First-principles data

r²SCAN predicts that a (001)-oriented surface of In1 Pd5 Se2 (#139) has an energy of adsorption of OH (r²SCAN meta-GGA) of 1.68 eV, an energy of adsorption of OOH (r²SCAN meta-GGA) of 4.96 eV and a r2SCAN adsorption energy difference (OH minus OOH) of -3.271 eV. r²SCAN predicts that Mg3 Pd4 Sb1 (#166) has an energy of adsorption of OH (r²SCAN meta-GGA) of -1.18 eV, an energy of adsorption of OOH (r²SCAN meta-GGA) of 2.51 eV and a r2SCAN adsorption energy difference (OH minus OOH) of -3.686 eV. r²SCAN gives Co1 Si1 Ta1 (#62) (remark: −2.00 eV on another face) an energy of adsorption of OH (r²SCAN meta-GGA) of -1.374 eV. r²SCAN gives a (111)-oriented surface of In3 Mg1 (#221) (slab: large) an energy of adsorption of OH (r²SCAN meta-GGA) of -0.74 eV, an energy of adsorption of OOH (r²SCAN meta-GGA) of 2.81 eV and a r2SCAN adsorption energy difference (OH minus OOH) of -3.55 eV. r²SCAN gives a (100)-oriented surface of Ba2 Mg1 Mo1 O6 (#225) (slab: large) an energy of adsorption of OH (r²SCAN meta-GGA) of 0.457 eV. r²SCAN predicts that a (010)-oriented surface of K1 Pd4 Se2 (#65) has an energy of adsorption of OH (r²SCAN meta-GGA) of 0.42 eV, an energy of adsorption of OOH (r²SCAN meta-GGA) of 3.56 eV and a r2SCAN adsorption energy difference (OH minus OOH) of -3.14 eV. r²SCAN gives a (100)-oriented surface of Au2 Bi4 Sr1 (#136) (slab: large) an energy of adsorption of OH (r²SCAN meta-GGA) of -1.52 eV. r²SCAN gives Ga2 Mg3 Sr1 (#12) (remark: −1.67 eV and −2.12 eV on other faces) an energy of adsorption of OH (r²SCAN meta-GGA) of -1.63 eV. r²SCAN predicts that a (0001)-oriented surface of CdI2-type rhodium ditelluride has an energy of adsorption of OH (r²SCAN meta-GGA) of 0.75 eV. r²SCAN gives a (010)-oriented surface of Cd1 Ni2 Tb2 (#65) an energy of adsorption of OH (r²SCAN meta-GGA) of -1.97 eV, an energy of chlorine adsorption with the regularized-restored SCAN (r²SCAN) functional of -2.77 eV and an E_ads(Cl) − E_ads(OH) (r²SCAN) of -0.802 eV. r²SCAN gives the (0001) surface of Ta2RhAl3 (P63/mmc) (slab: large) an energy of adsorption of OH (r²SCAN meta-GGA) of -2.007 eV. r²SCAN gives the (103) surface of SrAg2In5 (Immm) an energy of adsorption of OH (r²SCAN meta-GGA) of -0.65 eV. r²SCAN gives a (0001)-oriented surface of Nb4 Ni1 S8 (#194) an energy of adsorption of OH (r²SCAN meta-GGA) of -0.271 eV. r²SCAN predicts that a (001)-oriented surface of Ga1 N2 Pd1 Ti6 (#38) (slab: large) has an energy of adsorption of OH (r²SCAN meta-GGA) of -2.719 eV. r²SCAN gives the (110) surface of Mn2Sc2O7 (Fd-3m) (slab: large) an energy of adsorption of OH (r²SCAN meta-GGA) of 0.93 eV. r²SCAN predicts that a (110)-oriented surface of Ag1 Ca2 Pd1 (#123) has an energy of adsorption of OH (r²SCAN meta-GGA) of -1.82 eV, an energy of adsorption of OOH (r²SCAN meta-GGA) of 1.56 eV and a r2SCAN adsorption energy difference (OH minus OOH) of -3.39 eV. r²SCAN gives a (100)-oriented surface of Ag1 Ir1 Te4 (#10) (slab: large) an energy of adsorption of OH (r²SCAN meta-GGA) of 0.26 eV, an energy of adsorption of OOH (r²SCAN meta-GGA) of 3.70 eV and a r2SCAN adsorption energy difference (OH minus OOH) of -3.437 eV. r²SCAN predicts that a (111)-oriented surface of pyrochlore Y2V2O7 (slab: large) has an energy of adsorption of OH (r²SCAN meta-GGA) of -0.37 eV, an energy of adsorption of OOH (r²SCAN meta-GGA) of 2.97 eV and a r2SCAN adsorption energy difference (OH minus OOH) of -3.335 eV. r²SCAN predicts that Au3 Ca1 Pd2 (#191) (remark: −1.19 eV and −0.88 eV on other faces) has an energy of adsorption of OH (r²SCAN meta-GGA) of -1.28 eV. r²SCAN predicts that the (10-11) surface of HoMo6Se8 (R-3) (slab: large) has an energy of adsorption of OH (r²SCAN meta-GGA) of -0.968 eV. r²SCAN predicts that a (310)-oriented surface of molybdenum (Mo) (slab: large) has an energy of adsorption of OH (r²SCAN meta-GGA) of -1.71 eV. r²SCAN predicts that Rh1 Si1 Ta1 (#62) (remark: −1.91 eV on another face) has an energy of adsorption of OH (r²SCAN meta-GGA) of -1.567 eV. r²SCAN gives the (001) surface of Er2CoAl4Ge2 (I4/mmm) an energy of adsorption of OH (r²SCAN meta-GGA) of -1.89 eV, an energy of chlorine adsorption with the regularized-restored SCAN (r²SCAN) functional of -2.61 eV and an E_ads(Cl) − E_ads(OH) (r²SCAN) of -0.716 eV. r²SCAN gives the (001) surface of BaCu3O4 (Cmmm) an energy of adsorption of OH (r²SCAN meta-GGA) of 0.14 eV, an energy of adsorption of OOH (r²SCAN meta-GGA) of 3.51 eV and a r2SCAN adsorption energy difference (OH minus OOH) of -3.376 eV.